Calculated properties

r2SCAN meta-GGA gives RhY8Se7 in Cmmm a ρ of 5.89 g/cc, an energy above the convex hull of competing phases of 9 meV per atom, an energy of cohesion of 5.39 eV per atom and a density of states at the Fermi level of 0.37 per eV per atom. r2SCAN+rVV10 gives BiCaO2Cl in P21/m a ρ of 5.42 g/cc, an energy above the convex hull of competing phases of -55 meV per atom and an energy of cohesion of 4.64 eV per atom. r2SCAN meta-GGA predicts that MoWO6 in P21/c has a ρ of 5.85 g/cc, an energy above the convex hull of competing phases of 3 meV per atom and an energy of cohesion of 6.02 eV per atom. r2SCAN meta-GGA gives orthorhombic Ag2SO4 in Fddd a ρ of 5.41 g/cc and an energy of cohesion of 3.85 eV per atom. As measured, it has a density of 5.45 g/cm³ (orthorhombic). r2SCAN meta-GGA gives Al3NiHf2 in R-3m a ρ of 8.53 g/cc, an energy above the convex hull of competing phases of 11 meV per atom, an energy of cohesion of 5.28 eV per atom and a density of states at the Fermi level of 0.32 per eV per atom. r2SCAN meta-GGA predicts that BiAlHf3N2 in Pmma has a ρ of 11.63 g/cc, an energy above the convex hull of competing phases of 200 meV per atom, an energy of cohesion of 5.98 eV per atom and a density of states at the Fermi level of 0.37 per eV per atom. r2SCAN+rVV10 predicts that ScSbS3 in P21/m has a ρ of 3.76 g/cc, an energy above the convex hull of competing phases of 48 meV per atom and an energy of cohesion of 4.47 eV per atom. r2SCAN meta-GGA gives Heusler SnZrCo2 in Fm-3m a ρ of 8.87 g/cc, an energy above the convex hull of competing phases of -39 meV per atom, an energy of cohesion of 5.00 eV per atom and a density of states at the Fermi level of 0.19 per eV per atom. When SnZrCo2 (Fm-3m) is measured, the density is 8.99 g/cm³ (AlCu2Mn type, X-ray density).